Relaxed structures from a DFT study of an N vacancy near the interface of h-BN on monolayer WSe2

They can include metastable forms and reference structures, such as a clean host or a free molecule. Learned potentials proposed many of the starting structures, and made any amorphous part.

A periodic cell (B168N167Se64W32, charge +1), relaxed in HSE06+D3(BJ):
431
Lattice="13.1978 11.4296 0 -13.1978 11.4296 0 0 0 16.7688" pbc="T T T"
Se -1.886 2.255 1.587
Se 1.412 2.258 1.588
Se -3.536 5.113 1.588
Se -0.238 5.114 1.587
Se 3.064 5.112 1.591
Se -8.487 7.973 1.588
Se -5.186 7.97 1.588
Se -1.887 7.974 1.588
Se 1.414 7.97 1.588
Se 4.714 7.972 1.591
Se 8.015 7.967 1.598
Se -10.137 10.828 1.589
Se -6.836 10.829 1.592
Se -3.537 10.83 1.592
Se -0.236 10.829 1.592
Se 3.063 10.828 1.589
Se 6.364 10.827 1.591
Se 9.66 10.827 1.591
Se -8.484 13.684 1.592
Se -5.186 13.691 1.599
Se -1.887 13.688 1.599
Se 1.412 13.688 1.592
Se 4.713 13.684 1.588
Se 8.012 13.688 1.587
Se -6.833 16.541 1.598
Se -3.536 16.542 1.608
Se -0.241 16.541 1.598
Se 3.062 16.542 1.591
Se 6.361 16.543 1.587
Se -1.89 19.4 1.598
Se 1.411 19.398 1.591
Se -0.238 22.256 1.591
W -0.237 1.305 3.237
W -1.886 4.16 3.235
W 1.411 4.162 3.236
W 4.711 4.159 3.242
W -6.836 7.018 3.236
W -3.536 7.019 3.236
W -0.238 7.018 3.236
W 3.063 7.018 3.238
W 6.361 7.019 3.244
W -8.487 9.876 3.238
W -5.186 9.874 3.239
W -1.887 9.876 3.238
W 1.414 9.874 3.238
W 4.712 9.877 3.238
W 8.012 9.876 3.241
W 11.31 9.878 3.241
W -10.137 12.733 3.238
W -6.837 12.732 3.242
W -3.537 12.732 3.245
W -0.234 12.732 3.242
W 3.063 12.733 3.238
W 6.363 12.734 3.237
W 9.661 12.735 3.237
W 1.414 15.59 3.242
W 4.714 15.589 3.237
W 8.011 15.592 3.236
W -0.237 18.449 3.244
W 3.063 18.448 3.238
W 1.413 21.304 3.238
W -5.188 15.591 3.253
W -1.886 15.589 3.253
W -3.536 18.449 3.252
Se -1.886 2.257 4.885
Se 1.411 2.259 4.885
Se -3.536 5.113 4.883
Se -0.239 5.113 4.884
Se 3.059 5.113 4.885
Se -8.485 7.972 4.886
Se -5.186 7.967 4.885
Se -1.887 7.971 4.885
Se 1.412 7.969 4.885
Se 4.708 7.975 4.888
Se 8.008 7.975 4.892
Se -10.137 10.828 4.886
Se -6.837 10.824 4.886
Se -3.537 10.823 4.889
Se -0.235 10.823 4.886
Se 3.062 10.828 4.886
Se 6.361 10.831 4.885
Se 9.66 10.833 4.888
Se -8.489 13.682 4.888
Se -5.189 13.681 4.893
Se -1.884 13.677 4.893
Se 1.417 13.686 4.889
Se 4.715 13.685 4.886
Se 8.012 13.69 4.885
Se -6.844 16.544 4.893
Se -3.536 16.543 4.907
Se -0.231 16.544 4.893
Se 3.067 16.542 4.886
Se 6.362 16.543 4.885
Se -1.882 19.408 4.892
Se 1.417 19.401 4.888
Se -0.235 22.261 4.885
B 0.223 0.851 8.297
N -0.719 1.938 8.283
B 2.109 2.485 8.281
N -3.077 2.754 8.282
B -0.248 3.301 8.28
N 1.168 3.574 8.28
B -2.606 4.117 8.294
B 3.996 4.118 8.296
N -1.191 4.389 8.283
B -4.962 4.934 8.293
B 1.64 4.934 8.293
N -3.548 5.207 8.314
N 3.059 5.205 8.315
B 5.892 5.742 8.279
B -0.718 5.751 8.282
N -5.906 6.024 8.283
N 0.699 6.023 8.282
B -3.076 6.568 8.296
B 3.531 6.562 8.296
N -1.661 6.841 8.286
N 4.955 6.829 8.285
B -5.433 7.385 8.282
B 1.17 7.383 8.281
B 7.763 7.386 8.274
N -4.018 7.659 8.284
N 2.589 7.652 8.283
B -7.792 8.201 8.282
B -1.19 8.203 8.281
B 5.41 8.195 8.28
N -6.378 8.476 8.284
N 0.225 8.473 8.283
N 6.83 8.462 8.282
B -10.149 9.017 8.281
B -3.547 9.019 8.281
B 3.054 9.014 8.281
B 9.656 9.003 8.276
N -8.735 9.291 8.281
N -2.133 9.297 8.28
N 4.471 9.283 8.281
B -5.905 9.836 8.297
B 0.695 9.833 8.296
B 7.295 9.829 8.296
N -11.096 10.102 8.284
N -4.49 10.112 8.286
N 2.11 10.103 8.285
N 8.712 10.084 8.283
B 4.939 10.646 8.295
B 11.535 10.647 8.294
B -8.261 10.652 8.295
B -1.662 10.657 8.294
N -6.846 10.928 8.317
N -0.249 10.927 8.316
N 6.354 10.914 8.316
B -10.619 11.465 8.283
B -4.017 11.468 8.284
B 2.58 11.463 8.284
B 9.181 11.457 8.282
N -9.201 11.743 8.283
N 3.995 11.735 8.284
N 10.593 11.73 8.283
N -2.606 11.757 8.282
B -6.375 12.284 8.299
B 0.223 12.282 8.298
B 6.823 12.278 8.297
N 8.238 12.544 8.286
N -11.56 12.553 8.287
N -4.958 12.564 8.288
N 1.633 12.554 8.288
B -8.728 13.103 8.281
B -2.133 13.112 8.278
B 4.463 13.097 8.282
B 11.064 13.097 8.281
N -7.305 13.383 8.284
N -0.727 13.38 8.284
N 5.879 13.366 8.284
B -4.492 13.91 8.276
B 2.101 13.915 8.282
B 8.707 13.911 8.28
N -9.671 14.189 8.284
N -3.089 14.231 8.275
N 3.514 14.186 8.283
B -6.839 14.741 8.278
B -0.261 14.732 8.277
B 6.349 14.729 8.28
N -5.396 15.03 8.272
N 1.147 15.008 8.28
N 7.764 15.001 8.28
B 3.99 15.546 8.296
B -2.618 15.561 8.277
N -7.776 15.821 8.283
N -1.233 15.837 8.275
N 5.404 15.817 8.284
B -4.942 16.367 8.276
B 1.634 16.362 8.294
N 3.043 16.635 8.317
B -0.715 17.18 8.277
B 5.878 17.179 8.283
N -5.859 17.441 8.274
N 0.683 17.451 8.283
B -3.082 17.977 8.28
B 3.519 17.996 8.299
N -1.694 18.234 8.279
N 4.933 18.268 8.288
B 1.162 18.814 8.281
N -4.012 19.038 8.274
N 2.573 19.084 8.286
B -1.203 19.622 8.277
N 0.207 19.891 8.282
N -2.138 20.705 8.279
B 0.688 21.259 8.295
N -0.252 22.346 8.316
N 0.223 0.853 11.624
B -0.72 1.942 11.626
N 2.109 2.486 11.624
B -3.077 2.758 11.626
N -0.248 3.302 11.624
B 1.165 3.575 11.626
N -2.605 4.118 11.624
N 3.994 4.119 11.622
B -1.191 4.391 11.626
N -4.962 4.935 11.625
N 1.637 4.935 11.624
B -3.548 5.207 11.626
B 3.05 5.208 11.625
N -0.72 5.751 11.625
N 5.879 5.752 11.614
B -5.904 6.023 11.626
B 0.694 6.024 11.626
N -3.076 6.568 11.625
N 3.522 6.568 11.623
B -1.663 6.84 11.626
B 4.935 6.841 11.622
N -5.433 7.384 11.625
N 1.165 7.385 11.625
N 7.764 7.385 11.608
B -4.019 7.656 11.626
B 2.579 7.657 11.626
N -7.79 8.201 11.625
N -1.191 8.201 11.625
N 5.407 8.201 11.62
B -6.376 8.472 11.627
B 0.222 8.473 11.627
B 6.82 8.475 11.62
N -10.147 9.017 11.625
N -3.548 9.017 11.625
N 3.05 9.018 11.624
N 9.649 9.017 11.614
B -8.732 9.289 11.627
B -2.134 9.288 11.626
B 4.464 9.291 11.625
N -5.905 9.833 11.624
N 0.694 9.834 11.625
N 7.293 9.834 11.62
B -11.089 10.106 11.626
B -4.491 10.104 11.625
B 2.107 10.106 11.627
B 8.706 10.107 11.622
N -8.261 10.65 11.625
N 11.535 10.649 11.621
N -1.663 10.65 11.623
N 4.936 10.651 11.624
B -6.848 10.921 11.626
B -0.249 10.922 11.626
B 6.349 10.924 11.625
N -10.618 11.466 11.625
N -4.02 11.466 11.62
N 2.579 11.467 11.625
N 9.178 11.466 11.622
B -9.204 11.738 11.627
B -2.606 11.737 11.623
B 3.993 11.74 11.627
B 10.592 11.739 11.625
N -6.376 12.283 11.621
N 0.222 12.284 11.622
N 6.821 12.283 11.624
B -11.561 12.555 11.626
B -4.963 12.553 11.621
B 1.637 12.555 11.626
B 8.235 12.556 11.625
N -8.732 13.099 11.623
N -2.134 13.1 11.615
N 4.465 13.1 11.625
N 11.064 13.099 11.624
B -7.32 13.37 11.623
B -0.719 13.371 11.621
B 5.879 13.372 11.626
N -4.491 13.916 11.609
N 2.108 13.916 11.623
N 8.707 13.916 11.624
B -9.676 14.187 11.626
B -3.077 14.186 11.614
B 3.523 14.188 11.626
N -6.847 14.732 11.615
N -0.249 14.733 11.615
N 6.35 14.732 11.625
B -5.435 15.003 11.614
B 1.167 15.004 11.623
B 7.765 15.004 11.626
N -2.606 15.549 11.598
N 3.994 15.549 11.625
B -7.791 15.821 11.621
B -1.19 15.821 11.614
B 5.408 15.821 11.626
N -4.962 16.365 11.598
N 1.637 16.365 11.62
B -3.548 16.637 11.608
B 3.052 16.637 11.626
N -0.72 17.181 11.608
N 5.879 17.181 11.625
B -5.907 17.455 11.613
B 0.696 17.454 11.621
N -3.077 17.998 11.598
N 3.523 17.998 11.624
B -1.661 18.271 11.613
B 4.937 18.27 11.627
N 1.166 18.814 11.62
B -4.02 19.088 11.613
B 2.581 19.086 11.625
N -1.191 19.63 11.614
B 0.224 19.903 11.623
B -2.134 20.72 11.62
N 0.694 21.263 11.623
B -0.248 22.352 11.625
N -3.548 5.209 14.932
N 3.05 5.209 14.933
N -6.848 10.924 14.933
N -0.249 10.924 14.933
N 6.35 10.924 14.932
N -3.548 16.639 14.931
N 3.051 16.639 14.933
N -0.249 22.353 14.932
B 0.223 0.854 14.952
N -0.719 1.943 14.964
B 2.107 2.487 14.968
N -3.078 2.76 14.965
B -0.249 3.304 14.969
N 1.165 3.577 14.969
B -2.606 4.121 14.953
B 3.992 4.12 14.954
N -1.192 4.392 14.964
B -4.962 4.937 14.955
B 1.637 4.937 14.955
B -0.72 5.753 14.966
B 5.879 5.753 14.965
N -5.904 6.026 14.966
N 0.694 6.026 14.966
B -3.077 6.569 14.952
B 3.522 6.569 14.952
N -1.663 6.841 14.962
N 4.936 6.84 14.961
B -5.433 7.386 14.968
B 1.165 7.386 14.968
B 7.764 7.386 14.966
N -4.019 7.658 14.965
N 2.58 7.658 14.965
B -7.791 8.202 14.968
B -1.192 8.202 14.968
B 5.407 8.202 14.967
N -6.377 8.475 14.966
N 0.222 8.475 14.966
N 6.821 8.475 14.964
B -10.147 9.019 14.969
B -3.548 9.018 14.969
B 3.051 9.018 14.969
B 9.65 9.019 14.968
N -8.733 9.292 14.969
N -2.134 9.292 14.969
N 4.465 9.291 14.969
B -5.906 9.835 14.954
B 0.693 9.835 14.954
B 7.292 9.835 14.953
N -11.091 10.107 14.965
N -4.492 10.107 14.965
N 2.107 10.106 14.965
N 8.706 10.107 14.963
B -8.261 10.652 14.956
B -1.662 10.652 14.956
B 4.937 10.652 14.956
B 11.536 10.652 14.955
B -10.618 11.468 14.966
B -4.019 11.467 14.966
B 2.58 11.467 14.966
B 9.178 11.468 14.965
N -9.204 11.741 14.966
N -2.605 11.741 14.965
N 3.994 11.74 14.966
N 10.593 11.741 14.965
B -6.376 12.283 14.952
B 0.223 12.283 14.952
B 6.822 12.284 14.952
N -11.561 12.556 14.962
N -4.962 12.556 14.961
N 1.637 12.555 14.962
N 8.236 12.555 14.961
B -8.733 13.101 14.968
B -2.134 13.101 14.967
B 4.465 13.101 14.968
B 11.064 13.101 14.967
N -7.318 13.373 14.964
N -0.719 13.373 14.964
N 5.88 13.373 14.965
B -4.491 13.917 14.967
B 2.108 13.917 14.968
B 8.707 13.917 14.967
N -9.677 14.19 14.966
N -3.078 14.189 14.964
N 3.521 14.189 14.966
B -6.848 14.733 14.969
B -0.248 14.733 14.969
B 6.35 14.734 14.969
N -5.434 15.006 14.967
N 1.165 15.006 14.968
N 7.764 15.006 14.969
B -2.606 15.55 14.953
B 3.993 15.55 14.954
N -7.791 15.821 14.964
N -1.192 15.821 14.963
N 5.407 15.821 14.965
B -4.962 16.367 14.954
B 1.637 16.367 14.956
B -0.72 17.182 14.965
B 5.879 17.182 14.966
N -5.904 17.455 14.963
N 0.694 17.455 14.965
B -3.076 17.999 14.951
B 3.522 17.999 14.952
N -1.663 18.27 14.959
N 4.936 18.27 14.962
B 1.166 18.816 14.967
N -4.019 19.087 14.962
N 2.58 19.087 14.965
B -1.192 19.632 14.966
N 0.222 19.904 14.964
N -2.134 20.721 14.967
B 0.693 21.265 14.953

A periodic cell (B168N167Se64W32, net moment 1 μB), relaxed in HSE06+D3(BJ):
431
Lattice="13.1978 11.4296 0 -13.1978 11.4296 0 0 0 16.7688" pbc="T T T"
Se -0.544 16.449 1.547
Se -2.114 2.121 1.587
Se 1.18 2.119 1.588
Se -3.763 4.982 1.588
Se -0.466 4.983 1.586
Se 2.826 4.973 1.59
Se -8.728 7.826 1.589
Se -5.415 7.839 1.592
Se -2.117 7.847 1.587
Se 1.181 7.838 1.591
Se 4.475 7.835 1.591
Se 7.771 7.834 1.597
Se -10.371 10.686 1.593
Se -7.072 10.688 1.594
Se -3.766 10.706 1.596
Se -0.466 10.708 1.592
Se 2.831 10.683 1.574
Se 6.128 10.684 1.591
Se 9.421 10.7 1.588
Se -8.718 13.545 1.595
Se 4.506 13.536 1.583
Se -5.423 13.558 1.602
Se -2.116 13.566 1.604
Se 1.205 13.58 1.627
Se 7.788 13.559 1.587
Se -7.077 16.407 1.598
Se -3.793 16.411 1.611
Se 2.819 16.363 1.63
Se 6.147 16.421 1.569
Se -2.141 19.277 1.6
Se 1.172 19.252 1.596
Se -0.475 22.117 1.591
W -0.468 1.166 3.236
W -2.112 4.029 3.234
W 1.177 4.024 3.236
W 4.472 4.021 3.243
W -7.068 6.88 3.236
W -3.761 6.887 3.235
W -0.471 6.886 3.235
W 2.827 6.879 3.238
W 6.119 6.883 3.244
W -8.721 9.732 3.239
W -5.416 9.744 3.24
W -2.114 9.747 3.239
W 1.186 9.746 3.237
W 4.466 9.737 3.238
W 7.778 9.741 3.24
W 11.065 9.754 3.24
W -10.372 12.595 3.239
W -7.072 12.593 3.245
W -3.769 12.609 3.247
W -0.467 12.605 3.243
W 2.893 12.559 3.238
W 6.144 12.593 3.235
W 9.433 12.604 3.235
W 4.56 15.424 3.236
W 1.036 15.535 3.243
W 7.781 15.472 3.234
W -0.497 18.311 3.245
W 2.826 18.306 3.239
W 1.173 21.162 3.239
W -5.439 15.458 3.256
W -2.13 15.481 3.255
W -3.787 18.32 3.253
Se 2.826 16.364 4.849
Se -2.114 2.123 4.882
Se 1.177 2.121 4.885
Se -3.763 4.98 4.881
Se -0.469 4.982 4.884
Se 2.819 4.974 4.886
Se -8.725 7.824 4.886
Se -5.414 7.835 4.881
Se -2.116 7.843 4.885
Se 1.179 7.837 4.881
Se 4.469 7.838 4.888
Se 7.764 7.843 4.894
Se -10.372 10.686 4.883
Se -7.073 10.682 4.887
Se -3.765 10.697 4.886
Se -0.464 10.701 4.886
Se 2.83 10.683 4.9
Se 6.126 10.688 4.883
Se 9.421 10.706 4.888
Se -8.724 13.543 4.889
Se -5.427 13.548 4.896
Se 4.508 13.537 4.889
Se -2.113 13.556 4.892
Se 1.211 13.577 4.855
Se 7.788 13.561 4.882
Se -7.089 16.412 4.896
Se -3.792 16.415 4.907
Se 6.149 16.419 4.902
Se -0.532 16.453 4.947
Se -2.135 19.287 4.89
Se 1.178 19.255 4.885
Se -0.473 22.121 4.884
B 0.218 0.863 8.293
N -0.723 1.951 8.278
B 2.105 2.497 8.281
N -3.082 2.767 8.284
B -0.253 3.314 8.278
N 1.164 3.587 8.276
B -2.61 4.13 8.297
B 3.992 4.13 8.3
N -1.195 4.402 8.292
B -4.966 4.946 8.287
B 1.636 4.947 8.287
N -3.552 5.22 8.312
N 3.055 5.218 8.312
B -0.723 5.763 8.283
B 5.888 5.754 8.278
N -5.91 6.036 8.28
N 0.694 6.035 8.277
B -3.08 6.58 8.293
B 3.527 6.576 8.292
N 4.952 6.842 8.285
N -1.665 6.854 8.288
B -5.438 7.397 8.278
B 1.165 7.396 8.276
B 7.758 7.398 8.265
N -4.022 7.671 8.281
N 2.584 7.664 8.28
B -7.797 8.213 8.282
B -1.194 8.215 8.28
B 5.406 8.208 8.278
N -6.382 8.489 8.289
N 0.221 8.486 8.287
N 6.825 8.475 8.284
B -10.154 9.029 8.28
B -3.551 9.031 8.28
B 3.049 9.027 8.28
B 9.651 9.015 8.272
N -8.74 9.304 8.278
N -2.137 9.31 8.277
N 4.466 9.296 8.277
B -5.909 9.848 8.3
B 0.691 9.846 8.3
B 7.291 9.842 8.296
N -11.1 10.114 8.294
N -4.494 10.124 8.296
N 2.105 10.115 8.297
N 8.707 10.097 8.29
B -8.266 10.664 8.289
B -1.665 10.669 8.287
B 4.934 10.659 8.287
B 11.531 10.659 8.285
N -6.85 10.941 8.315
N -0.253 10.94 8.313
N 6.35 10.927 8.313
B -10.623 11.477 8.285
B -4.021 11.48 8.285
B 2.575 11.476 8.285
B 9.176 11.469 8.28
N 3.99 11.747 8.278
N 10.588 11.743 8.275
N -9.206 11.755 8.28
N -2.611 11.769 8.277
B -6.38 12.297 8.295
B 0.219 12.295 8.292
B 6.818 12.291 8.292
N -11.564 12.565 8.289
N -4.962 12.576 8.29
N 1.629 12.567 8.29
N 8.234 12.557 8.287
B -8.733 13.116 8.278
B -2.137 13.124 8.272
B 4.458 13.11 8.274
B 11.059 13.109 8.275
N -7.31 13.396 8.281
N -0.732 13.393 8.279
N 5.874 13.379 8.28
B -4.496 13.923 8.275
B 2.097 13.928 8.277
B 8.703 13.923 8.278
N -9.675 14.202 8.288
N -3.094 14.243 8.279
N 3.51 14.199 8.283
B -0.266 14.744 8.278
B 6.345 14.742 8.279
B -6.843 14.754 8.277
N -5.401 15.043 8.267
N 1.143 15.02 8.277
N 7.76 15.013 8.276
B -2.621 15.572 8.284
B 3.985 15.559 8.295
N -7.78 15.833 8.294
N -1.239 15.849 8.292
N 5.399 15.83 8.293
B -4.946 16.38 8.262
B 1.63 16.375 8.285
N 3.039 16.648 8.312
B -0.72 17.192 8.277
B 5.873 17.192 8.284
N -5.864 17.453 8.265
N 0.678 17.463 8.277
B -3.086 17.991 8.274
B 3.515 18.008 8.292
N -1.698 18.247 8.28
N 4.928 18.281 8.29
B 1.157 18.826 8.274
N -4.017 19.051 8.267
N 2.568 19.097 8.28
B -1.208 19.635 8.274
N 0.202 19.904 8.285
N -2.143 20.717 8.273
B 0.683 21.271 8.298
N -0.256 22.359 8.312
N 0.226 0.868 11.621
B -0.717 1.957 11.622
N 2.111 2.501 11.622
B -3.074 2.774 11.621
N -0.246 3.317 11.621
B 1.168 3.59 11.623
N -2.602 4.134 11.62
N 3.997 4.134 11.62
B -1.189 4.406 11.622
N -4.959 4.95 11.621
N 1.64 4.951 11.621
B -3.545 5.222 11.622
B 3.053 5.223 11.622
N -0.717 5.767 11.621
N 5.882 5.767 11.612
B -5.902 6.039 11.623
B 0.696 6.039 11.622
N -3.074 6.583 11.621
N 3.525 6.584 11.619
B -1.66 6.855 11.622
B 4.937 6.857 11.619
N -5.431 7.399 11.623
N 1.168 7.4 11.621
N 7.767 7.4 11.605
B -4.017 7.671 11.624
B 2.581 7.673 11.622
N -7.787 8.216 11.624
N -1.189 8.216 11.621
N 5.41 8.217 11.616
B -6.373 8.487 11.625
B 0.225 8.488 11.623
B 6.823 8.49 11.617
N -10.144 9.032 11.624
N -3.545 9.032 11.622
N 3.053 9.033 11.62
N 9.652 9.032 11.611
B -8.73 9.304 11.626
B -2.132 9.304 11.623
B 4.466 9.306 11.621
N -5.902 9.849 11.624
N 0.696 9.849 11.621
N 7.295 9.849 11.615
B -11.086 10.121 11.625
B -4.488 10.12 11.624
B 2.11 10.122 11.622
B 8.709 10.123 11.618
N -8.259 10.665 11.625
N -1.66 10.666 11.62
N 4.938 10.666 11.619
N 11.538 10.665 11.618
B -6.845 10.936 11.625
B -0.246 10.937 11.622
B 6.352 10.939 11.62
N -10.615 11.481 11.624
N -4.017 11.482 11.619
N 2.582 11.482 11.62
N 9.181 11.482 11.618
B -9.201 11.753 11.626
B -2.603 11.753 11.621
B 3.996 11.755 11.622
B 10.595 11.755 11.621
N -6.373 12.298 11.62
N 0.225 12.299 11.618
N 6.824 12.298 11.619
B -11.558 12.57 11.624
B -4.96 12.568 11.62
B 1.64 12.571 11.622
B 8.238 12.571 11.621
N -8.73 13.114 11.623
N -2.132 13.115 11.612
N 4.467 13.115 11.621
N 11.067 13.114 11.62
B -7.317 13.385 11.623
B -0.717 13.386 11.618
B 5.881 13.387 11.622
N -4.488 13.931 11.608
N 2.111 13.932 11.62
N 8.71 13.931 11.62
B -9.673 14.203 11.624
B -3.074 14.201 11.612
B 3.525 14.204 11.623
N -6.845 14.747 11.614
N -0.246 14.748 11.611
N 6.353 14.747 11.621
B -5.432 15.018 11.613
B 1.17 15.02 11.62
B 7.767 15.02 11.622
N -2.603 15.564 11.597
N 3.996 15.564 11.621
B -7.789 15.836 11.62
B -1.187 15.836 11.612
B 5.411 15.836 11.623
N -4.959 16.38 11.597
N 1.639 16.38 11.617
B -3.545 16.652 11.607
B 3.055 16.652 11.623
N -0.717 17.197 11.606
N 5.882 17.197 11.622
B -5.904 17.47 11.611
B 0.699 17.469 11.618
N -3.074 18.013 11.597
N 3.525 18.013 11.622
B -1.658 18.286 11.611
B 4.94 18.285 11.625
N 1.168 18.829 11.618
B -4.017 19.103 11.611
B 2.584 19.101 11.624
N -1.189 19.645 11.612
B 0.227 19.918 11.621
B -2.131 20.735 11.618
N 0.697 21.278 11.621
B -0.245 22.367 11.623
B -2.59 4.136 14.944
B 4.009 4.135 14.947
N -1.176 4.406 14.949
N -3.531 5.224 14.929
N 3.068 5.224 14.932
B -5.889 9.85 14.949
B 0.71 9.85 14.944
B 7.309 9.851 14.944
N 2.124 10.121 14.945
N 8.723 10.121 14.948
N -6.831 10.939 14.935
N -0.232 10.939 14.931
N 6.367 10.939 14.929
B 6.838 12.299 14.949
B -2.589 15.565 14.94
B 4.009 15.565 14.949
N -1.176 15.836 14.936
N 5.423 15.836 14.949
N -3.531 16.654 14.928
N 3.068 16.654 14.934
B -3.059 18.014 14.949
B 0.71 21.28 14.947
N -0.232 22.369 14.932
B 0.239 0.869 14.953
N -0.703 1.958 14.965
B 2.124 2.502 14.966
N -3.061 2.775 14.956
B -0.233 3.319 14.966
N 1.182 3.592 14.969
B -4.945 4.952 14.955
B 1.654 4.952 14.958
B -0.704 5.767 14.96
B 5.895 5.767 14.96
N -5.888 6.04 14.964
N 0.711 6.04 14.966
B -3.06 6.584 14.951
B 3.539 6.584 14.951
N -1.646 6.855 14.956
N 4.953 6.856 14.955
B -5.417 7.401 14.968
B 1.182 7.401 14.967
B 7.781 7.402 14.966
N -4.002 7.673 14.965
N 2.596 7.673 14.963
B -7.774 8.216 14.968
B -1.175 8.217 14.964
B 5.423 8.217 14.963
N -6.361 8.49 14.959
N 0.238 8.49 14.956
N 6.837 8.49 14.955
B -10.131 9.033 14.969
B -3.532 9.033 14.966
B 3.067 9.034 14.963
B 9.666 9.034 14.964
N -8.717 9.306 14.972
N -2.117 9.306 14.968
N 4.481 9.306 14.965
N -11.074 10.121 14.952
N -4.475 10.121 14.952
B -8.244 10.667 14.962
B -1.645 10.667 14.958
B 4.953 10.667 14.956
B 11.552 10.667 14.958
B -10.602 11.482 14.963
B -4.002 11.482 14.963
B 2.596 11.482 14.959
B 9.195 11.483 14.959
N -9.188 11.755 14.97
N -2.588 11.755 14.967
N 4.01 11.755 14.965
N 10.609 11.755 14.966
B -6.359 12.299 14.955
B 0.24 12.299 14.952
N -11.544 12.57 14.958
N -4.945 12.57 14.958
N 1.654 12.57 14.954
N 8.253 12.571 14.953
B -8.717 13.116 14.971
B -2.117 13.116 14.966
B 4.481 13.116 14.968
B 11.08 13.116 14.967
N -7.302 13.388 14.967
N -0.703 13.387 14.961
N 5.896 13.388 14.962
B -4.474 13.932 14.965
B 2.124 13.932 14.966
B 8.723 13.932 14.963
N -9.66 14.205 14.96
N -3.061 14.205 14.953
N 3.538 14.205 14.96
B -6.831 14.748 14.967
B -0.232 14.748 14.959
B 6.366 14.749 14.963
N -5.417 15.021 14.967
N 1.182 15.021 14.964
N 7.781 15.021 14.965
N -7.775 15.836 14.951
B -4.945 16.382 14.958
B 1.654 16.381 14.959
B -0.703 17.197 14.955
B 5.895 17.197 14.961
N -5.888 17.47 14.965
N 0.711 17.47 14.963
B 3.539 18.013 14.956
N -1.646 18.285 14.95
N 4.953 18.285 14.958
B 1.182 18.831 14.969
N -4.002 19.102 14.962
N 2.596 19.102 14.968
B -1.175 19.647 14.963
N 0.238 19.92 14.956
N -2.118 20.736 14.966
